Calculated properties

germanium selenide in R3̄m, No. 166 | rVV10 | cell parameter a 3.859 Å | unit cell dimension c 23.54 Å | density 4.976 g/cc | average nearest-neighbor distance 2.609 Å | mean bond length at the Se site for 3-fold coordination 2.609 Å [expt.: GeSe (Pnma): density 5.6 g/cm³]
Ta₂MoSi₂C₅ in P3m1, No. 156, C_{Mo}⁰, 40 atoms per supercell | MGGAC | DOS within ~0.4 eV of E_F 0.344 states/eV per atom
ordered In₀.₈Ga₀.₂As₀.₆Sb₀.₄ in R3m, No. 160 | HSE12+SOC (remark: doubtful: the gap is so narrow that the bands may be crossed or inverted) | calculated bandgap energy 0.10 eV
W2C in P-31m, (11-20) surface, 7.8 Å film | r²SCAN | calculated bandgap energy 0.00 eV [expt.: bulk W2C (orthorhombic, Pbcn): band gap 0 eV (metallic, no gap)]